At the optB88-vdW//r2SCAN+rVV10 level, the reaction MoO2Cl2 → MoO2Cl2* (between the inhibitors) at a full inhibitor layer of octylphosphonic acid (bound by OctPO3H2 → PC8H18O3* + ½ H2; 5.9 per nm²), less one molecule per cell, on clean Mo(110) surface (supercell area of 1.54 nm²) (remark: not checked against measurements; a product has no bond to the surface, and might desorb; other bonds change too; the reference layer relaxed to a lower form) shows a reaction energy (from the separated reactants to the adsorbed products) of -2.48 eV. At the r2SCAN+rVV10 level, the reaction acetone → acetone* (bound by its C and its O) on amorphous HfO2 surface bearing 6.7 OH groups per nm² (supercell area of 1.19 nm²) (remark: not checked against measurements; one patch of a glass that a learned potential made) shows a reaction energy (from the separated reactants to the adsorbed products) of -0.65 eV. At the rev-vdW-DF2//r2SCAN+rVV10 level, the reaction RuO4 → RuO3* + O* at a full inhibitor layer of benzaldehyde (bound by benzaldehyde → benzaldehyde*; 2.2 per nm²), less one molecule per cell, on TiN (100), bare (supercell area of 1.78 nm²) (remark: not checked against measurements; its electronic state is in doubt; other bonds change too) shows a reaction energy (from the separated reactants to the adsorbed products) of -7.20 eV. At the HSE06-D3(BJ)//r2SCAN+rVV10 level, the reaction O-H* + HfCl4 → O-HfCl3* + HCl at a full inhibitor layer of bis(dimethylamino)dimethylsilane (bound by SiMe2(NMe2)2 + H* → SiC4H12N* + C2H7N; 2.0 per nm²), less one molecule per cell, on a-MoO3 with 4.1 OH/nm² (Mo native oxide model) (supercell area of 1.46 nm²) (remark: not checked against measurements; one patch of a glass that a learned potential made) shows a reaction energy (from the separated reactants to the adsorbed products) of -0.70 eV and a reaction energy (from the separated reactants to the separated products) of -0.36 eV. At the r2SCAN+rVV10 level, the reaction Ru(tmm)(CO)3 → Ru(tmm)(CO)2* + CO (Ru(tmm)(CO)3 = tricarbonyl(trimethylenemethane)ruthenium) at a full inhibitor layer of butanethiol (bound by BuSH + NH2* → C4H9S* + NH3; 3.4 per nm²) on (2×1)-reconstructed Si(100) with each dimer capped by one NH2 and one H (NH2 groups all on the same side of the row) (supercell area of 1.18 nm²) (remark: not checked against measurements) shows a reaction energy (from the separated reactants to the adsorbed products) of 1.74 eV and a reaction energy (from the separated reactants to the separated products) of 1.26 eV. According to r2SCAN+rVV10, the reaction [C4H9S]* + WF6 → F* + [C4H9S]WF5* at a full inhibitor layer of butanethiol (bound by BuSH → C4H9S* + ½ H2; 6.1 per nm²) on clean W(110) surface (supercell area of 1.48 nm²) (remark: not checked against measurements) has a reaction energy (from the separated reactants to the adsorbed products) of -0.14 eV and a reaction energy (from the separated reactants to the separated products) of 1.98 eV. According to rev-vdW-DF2//r2SCAN+rVV10, the reaction Ru(tmm)(CO)3 → Ru(tmm)(CO)2* + CO* (Ru(tmm)(CO)3 = tricarbonyl(trimethylenemethane)ruthenium) at a full inhibitor layer of butanoic acid (bound by nPrCOOH → C4H7O2* + ½ H2; 6.1 per nm²), less one molecule per cell, on clean Cu(111) surface (supercell area of 1.48 nm²) (remark: not checked against measurements; the inhibitors move aside, over an unknown barrier) has a reaction energy (from the separated reactants to the adsorbed products) of 2.13 eV. At the r2SCAN+rVV10 level, the reaction [C6H15O3Si]* + HfCp2Me2 → Me* + [C6H15O3Si]Hf(C5H5)2Me* (HfCp2Me2 = bis(cyclopentadienyl)dimethylhafnium) at a full inhibitor layer of trimethoxy(propyl)silane (bound by Si(nPr)(OMe)3 → SiC6H15O3* + ½ H2; 1.9 per nm²) on clean Ru(0001) surface (supercell area of 1.57 nm²) (remark: not checked against measurements) shows a reaction energy (from the separated reactants to the adsorbed products) of -0.27 eV. At the ωB97M-V//r2SCAN+rVV10 level, the reaction Co(CO)2* + H2 → Co(CO)(H2)* + CO (with the co-reactant's H-H bond parted) on methylated amorphous SiO2 (a model of SiOCH), with 2.8 Si-CH3 and 1.4 OH per nm², carrying the product of O-H* + CoCp(CO)2 → O-Co(CO)2* + CpH (supercell area of 1.45 nm²) (remark: not checked against measurements; a structure isn't fully relaxed; one patch of a glass that a learned potential made; the slab may have a lower form) shows a reaction energy (from the separated reactants to the separated products) of 0.84 eV. At the HSE06-D3(BJ)//r2SCAN+rVV10 level, the reaction N-H* + Ru(acac)2(CO)2 → N-Ru(acac)(CO)2* + Hacac (Ru(acac)2(CO)2 = bis(acetylacetonato)dicarbonylruthenium) on amorphous Si3N4 with 4.3 NH2 and 4.3 NH per nm² (2.33 nm² cell) (remark: not checked against measurements; its edge-sharing tetrahedra may be unusually reactive; one patch of a glass that a learned potential made; the slab has a lower form) shows a reaction energy (from the separated reactants to the adsorbed products) of -0.16 eV, a reaction energy (from the separated reactants to the separated products) of 0.88 eV and a desorption energy of the gaseous product of 1.04 eV. At the rev-vdW-DF2//r2SCAN+rVV10 level, the reaction MoOCl3* + H2 → MoHOCl2* + HCl on AlN(0001), with NH2 on three in four of the top Al atoms and NH3 on the rest, carrying the product of N-H* + MoOCl4 → N-MoOCl3* + HCl (1.00 nm² cell) (remark: not checked against measurements; the polar slab has an unscreened field; the precursor's own reaction is doubtful) shows a reaction energy (from the separated reactants to the adsorbed products) of 0.45 eV, a reaction energy (from the separated reactants to the separated products) of 0.86 eV and a desorption energy of the gaseous product of 0.41 eV.